[PBEsol ΔSCF on r²SCAN+rVV10 geometries] fluorinated monoclinic HfO2(001), with 7.6 bridging F per nm², O atom (bonded to H and C; donating an H bond to O) of intact adsorbed HCOOH, coverage 0.95 per nm² (remark: its lab check passed, but had no case like this; one of several forms of this termination; the surface is metastable, as it has a lower form): O 1s core-level binding energy (CLBE, from the surface's pre-adsorption vacuum level, aligned to one measured peak) = 539.29 eV, O 1s binding energy shift relative to the substrate peak = 2.77 eV